DFT results

[r2SCAN] MnNi2Rh3 (Cmmm): average volume per atom = 12.7 A^3/atom
[r2SCAN] BaGa4Al3 (P4/mmm): average volume per atom = 21.6 A^3/atom
[r2SCAN+rVV10] La6AsSe3S2 (C2/m): average volume per atom = 27.4 A^3/atom
[r2SCAN+rVV10] K3Er2ScSe6 (C2/m): average volume per atom = 27.1 A^3/atom
[r2SCAN] La5Pd2O12 (C2/m): average volume per atom = 15.3 A^3/atom
[r2SCAN] Ba2IrIn6 (P-3m1): average volume per atom = 28.2 A^3/atom
[r2SCAN+rVV10] NaDySe2 (R-3m): average volume per atom = 25.0 A^3/atom
[r2SCAN] Ca3In2Sn3 (Cmcm): average volume per atom = 28.6 A^3/atom
[r2SCAN] Hf6CrSi2 (P-62m): average volume per atom = 19.1 A^3/atom
[r2SCAN] CuNb2CS2 (P3m1): average volume per atom = 14.7 A^3/atom
[r2SCAN] ZrIn2Ga (I4/mmm): average volume per atom = 20.6 A^3/atom
[r2SCAN+rVV10] ZnAl2TeSe3 (P1): average volume per atom = 25.4 A^3/atom
[r2SCAN] Ba8Au5F (I-4): average volume per atom = 42.1 A^3/atom
[r2SCAN] Sc4GaS2 (Cmcm): average volume per atom = 19.6 A^3/atom
[r2SCAN+U] Cs2Li3FeO4 (Ibam): average volume per atom = 15.0 A^3/atom
[r2SCAN+U] LiAc2WO6 (P21/c): average volume per atom = 13.2 A^3/atom